First-principles data

Calculations on tetragonal (P42/nmc) Hf0.5Zr0.5O2 with Sc on 6.25% of the cation sites and H on 3.12% of the anion sites (stress-free, one quasi-random Hf15Zr15Sc2O62H2 cell) with r²SCAN+rVV10 (remark: not checked against measurements) yield a pseudocubic short-axis length of 5.058 Å, a middle pseudocubic lattice parameter of 5.058 Å and a longest pseudocubic lattice constant of 5.176 Å.